Simulation summary

- Ba2Se3 [P-1], (010) surface, 4.9 Å film: HISS calculated band gap 2.95 eV